[PBE+D3(BJ)] S₅Se₃W₄ [Pm, No. 6], 40% unlike-species pairs, Pm ordering: energy relative to the Pm order with 45% unlike pairs = 1.318 meV/atom